crystal  space group  system  functional  energy per atom referenced to the Pm-3m structure [meV atom⁻¹]
cubic PbTiO3  Pm-3m  started as Pmmm  DFT (LDA)  0.00